amorphous Al₂O₃ with a surface F coverage of 7.2 nm⁻², etch step *AlF + *O + HF(g) + HF(g) → *AlF-F + *O-H + HF(g) (HF splitting its H-F bond over AlF and O, with a second HF as the proton's relay), one Al at the site, coordinated before reaction to one F (1.78 Å) and four O (1.80, 1.88, 1.88, 1.88 Å), cell area 1.11 nm²; transition-state theory on RPBE//r2SCAN+rVV10 (remark: not checked against measurements; a higher saddle may lie on the way; a lower path may exist; one patch of a glass that a learned potential made; one site of one small amorphous model; the surface is metastable, as it has a lower form); log10 of the rate constant in s⁻¹ for passage from the adsorbed state through the TS at 25 °C: 2.1; log10 of the rate constant in s⁻¹ for passage from the adsorbed state through the TS at 250 °C: 6.6; log10 of the rate constant in s⁻¹ for passage from the adsorbed state through the TS at 600 °C: 9.0
β-gallium(III) oxide, Be substituting for Ga, q = 0, S = 1/2, 4-fold coordinated Ga site with a mean O–Ga distance of 1.84 Å, approximate Cs symmetry; DD-PBE0 on HSE06 geometries; sum of Be atomic spin populations: -0.01 electrons; sum of Ga atomic spin populations: -0.02 electrons; sum of O atomic spin populations: 1.02 electrons
amorphous oxide of In and Ga in the atomic ratio 1:5, O atom (bonded to 1 In and 2 Ga at 1.84 to 2.12 Å), pristine, quenched model 4; LAK on r2SCAN geometries (remark: such values missed their lab check; a learned potential made the glass); nuclear quadrupole coupling constant C_Q of ¹⁷O: 5.05 MHz
zinc-blende gallium arsenide, complex formed by a Ga vacancy and Si substituting for Ga, charge -1, spin 1/2, about C1 symmetry, nucleus: As with 4 Ga at 2.46 to 2.50 Å, 4.08 Å from the atom with the most spin; DD-PBE0 on HSE06 geometries; C_Q(⁷⁵As): 16.5 MHz; Voronoi atomic spin population ρ: 0.044 electrons